According to rev-vdW-DF2, Al(CH<sub>3</sub>)<sub>2</sub>Cl adsorbed on the Cp-precovered, Al/Sc-terminated Al<sub>3</sub>Sc(111) surface (3.0 Cp/nm²) (in-plane cell area 2.03 nm²) (remark: the surface itself rearranges; may include a further rebuilding of the surface) has a shortest bond between an Al atom of the adsorbate and an Al atom of the surface of 2.94 Å, a minimum bond length from adsorbed-species aluminum to surface scandium of 3.20 Å, a minimum bond length from adsorbed-species chlorine to surface scandium of 2.61 Å, a longest Al–C bond in the adsorbed species of 1.99 Å and an intramolecular Al–Cl bond length of the adsorbed species of 2.32 Å.
At the rev-vdW-DF2 level, AlF<sub>2</sub>I on Al-terminated Ni<sub>2</sub>Al<sub>3</sub>(10-11) shows a shortest bond between an Al atom of the adsorbate and an Al atom of the surface of 2.53 Å, a minimum bond length from adsorbed-species fluorine to surface aluminum of 1.87 Å, a minimum bond length from adsorbed-species iodine to surface aluminum of 2.78 Å, a longest Al–F bond in the adsorbed species of 1.85 Å and an intramolecular Al–I bond length of the adsorbed species of 2.75 Å.
At the rev-vdW-DF2 level, Al(CH3CH(CH2)CH3)2 adsorbed on Al/Cu-terminated η2-CuAl(001) (axes b < c < a) shows a shortest bond between an Al atom of the adsorbate and an Al atom of the surface of 2.60 Å, a minimum bond length from adsorbed-species aluminum to surface copper of 2.75 Å, a minimum bond length from adsorbed-species carbon to surface aluminum of 2.28 Å, a longest Al–C bond in the adsorbed species of 2.15 Å and a max. C-C bond length (adsorbate) of 1.54 Å.
According to rev-vdW-DF2, Al(CH3)2Cp adsorbed on Al-terminated NiAl(100) (remark: an adsorbate's ring lies on the surface, and has nearly left its metal) has a shortest bond between an Al atom of the adsorbate and an Al atom of the surface of 2.68 Å, a minimum bond length from adsorbed-species carbon to surface aluminum of 2.03 Å, a longest Al–C bond in the adsorbed species of 2.35 Å and a max. C-C bond length (adsorbate) of 1.57 Å.